Computed values

crystal & space group & system & method & remark & result \\
\hline
Ti2ZnN & P63/mmc & at 300 K & r2SCAN & - & cubic forces at classical thermal displacements percent of harmonic 14; four phonon percent of heat carrying phonons scattering 11; tunnelling percent of conductivity 1 \\
Li$_2$FeF$_5$ & No. 15 & at 300 K & r2SCAN+U & - & frequency below which heat is carried in 100 nm grains (50%) 73 cm-1; frequency below which heat is carried in 100 nm grains (90%) 310 cm-1 \\
BaGe2O5 & Cmce & at 300 K & r2SCAN & - & median speed (heat carriers along the worst direction) 2.1 km/s; median lifetime (heat carriers along the worst direction) 18 ps \\
SnSe5 & C2/m & holes & HSE06 + SOC & - & highest power factor over relaxation time (300 K) 16 ×10¹⁰ W/(m K² s); highest power factor over relaxation time (600 K) 38 ×10¹⁰ W/(m K² s); highest power factor over relaxation time (900 K) 60 ×10¹⁰ W/(m K² s) \\
Y$_6$CoBr$_{10}$ & No. 2 & - & r2SCAN+rVV10 & without LO-TO splitting & highest zone-center phonon 260 cm-1 \\
arsenic triselenide & No. 12 & conduction electrons & r2SCAN + SOC & The undoped crystal's own electrons and holes change the coefficient by 10 μV/K or more up to 10¹⁹ per cm³ at 900 K, and the second set's often at heavier doping and lower temperature too. Those values hang on the gap, and on giving electrons and holes the same relaxation time. r2SCAN usually makes a gap too narrow. HSE06 gives these bands a gap of 1.03 eV & highest power factor over relaxation time (300 K) 9.9 ×10¹⁰ W/(m K² s); highest power factor over relaxation time (600 K) 26 ×10¹⁰ W/(m K² s); highest power factor over relaxation time (900 K) 50 ×10¹⁰ W/(m K² s) \\
Mg$_2$Al$_2$S$_5$ & No. 164 & hole transport & r2SCAN + SOC & - & highest power factor over relaxation time (300 K) 8.7 ×10¹⁰ W/(m K² s); highest power factor over relaxation time (600 K) 19 ×10¹⁰ W/(m K² s); highest power factor over relaxation time (900 K) 31 ×10¹⁰ W/(m K² s) \\
Cd(C$_4$H$_3$N$_2$Cl)$_2$(SCN)$_2$ & No. 2 & conduction electrons & HSE06 + SOC & - & Seebeck coefficient at 900 K (doping 1e+18 per cm³) -742 μV/K; Seebeck coefficient at 900 K (doping 1e+19 per cm³) -544 μV/K; Seebeck coefficient at 900 K (doping 1e+20 per cm³) -346 μV/K; Seebeck coefficient at 900 K (doping 1e+21 per cm³) -152 μV/K \\
BaNb2V2O11 & R-3m & - & r2SCAN & has imaginary modes & electronic permittivity 4.43; refractive index 2.10; birefringence 0.148; reflectance below the gap 0.127; electronic polarisability 32.1 Å³ per formula unit; highest polar longitudinal frequency 1026 cm-1 \\
TiMoN$_2$ & No. 123 & N 1s photoelectron line, reference: TiN, in space group 225 & r2SCAN & - & binding energy from the Fermi level 397.44 eV; binding energy shift 0.27 eV; initial state part of the shift 0.43 eV; screening part of the shift -0.16 eV \\
B2 W$_{0.5}$Mo$_{0.5}$ & - & - & r2SCAN & - & strongest Raman line efficiency 0 ×10⁻⁹ per cm per sr; total Raman efficiency 0 ×10⁻⁹ per cm per sr \\
YAsSe & Pnma & - & r2SCAN + SOC & The undoped crystal's own electrons and holes change the coefficient by 10 μV/K or more up to 10¹⁹ per cm³ at 300 K, up to 10²⁰ at 600 K and up to 10²⁰ at 900 K, and the second set's often at heavier doping and lower temperature too. Those values, of which some even have their sign reversed, hang on the gap, and on giving electrons and holes the same relaxation time. r2SCAN usually makes a gap too narrow. HSE06 gives these bands a gap of 0.10 eV & undoped Seebeck coefficient (300 K) -82 μV/K; undoped Seebeck coefficient (600 K) -97 μV/K; undoped Seebeck coefficient (900 K) -117 μV/K \\